formula & space group & system & functional & remark & substitution energy E_sub [eV] \\
\hline
D019 Ti3In & P63/mmc & Nb substituting for In, 1 in 6 & r2SCAN+SOC & - & 1.3 \\
trigonal molybdenum mononitride (MoN) & P3m1 & substitutional Zr impurity at the Mo site, sublattice concentration 1/18 & r2SCAN & - & -2.9 \\
Ni5Al & Cmmm & Zn substituting for Al, 1 in 6 & HSE06 & doubtful: it includes the strain energy of another functional's geometry & 1.3 \\
Zn4S3Se & P63mc & P substituting for Se, 1 in 6 & LDA & doubtful: it includes the strain energy of another functional's geometry & 1.7 \\